Crystal  Space group  Functional  Remark  Result
BiCuSnO2S  P4/nmm  rev-vdW-DF2  with spin-orbit coupling  energy above the convex hull of competing phases 65 meV atom⁻¹
HoErOsB6  Pbam  r2SCAN+rVV10  -  energy above the convex hull of competing phases -7 meV atom⁻¹; density of states at the Fermi level 0.07 per eV per atom
MnGeF8  C2/m  r2SCAN+rVV10  -  energy above the convex hull of competing phases 28 meV atom⁻¹
Li3InV2O8  R3  r2SCAN  -  energy above the convex hull of competing phases 42 meV atom⁻¹
Mg35Mn4GeO40  Cm  r2SCAN+U  -  energy above the convex hull of competing phases 44 meV atom⁻¹
Y6ThSe8  Cmmm  r2SCAN  -  energy above the convex hull of competing phases 34 meV atom⁻¹; density of states at the Fermi level 0.47 per eV per atom
In14N9  I-4m2  r2SCAN+rVV10  -  energy above the convex hull of competing phases 38 meV atom⁻¹; density of states at the Fermi level 0.11 per eV per atom
Ba3MgGe2O8  P-3  r2SCAN  -  energy above the convex hull of competing phases 6 meV atom⁻¹
MgO  Fm-3m  r2SCAN  -  energy above the convex hull of competing phases -296 meV atom⁻¹
Zr4Nb4Si8Sb4Se3S  P4mm  r2SCAN  -  energy above the convex hull of competing phases 17 meV atom⁻¹; density of states at the Fermi level 0.16 per eV per atom
Ca16Hf15TeO48  P1  r2SCAN  -  energy above the convex hull of competing phases 28 meV atom⁻¹
Mo6Ni3GaN2  R32  r2SCAN  -  energy above the convex hull of competing phases -12 meV atom⁻¹; density of states at the Fermi level 0.62 per eV per atom
Li2VO3(OH)  P2_1  r2SCAN+rVV10  -  energy above the convex hull of competing phases 33 meV atom⁻¹
Au9Ti24N16  Cm  r2SCAN  -  energy above the convex hull of competing phases 61 meV atom⁻¹; atomisation energy per atom 5.90 eV atom⁻¹; density of states at the Fermi level 0.55 per eV per atom
PbCu16Be7Ge7SiTe32  P1  HSEsol  -  energy above the convex hull of competing phases 24 meV atom⁻¹
Pa3Ge  Pm-3m  r2SCAN  with spin-orbit coupling  energy above the convex hull of competing phases 48 meV atom⁻¹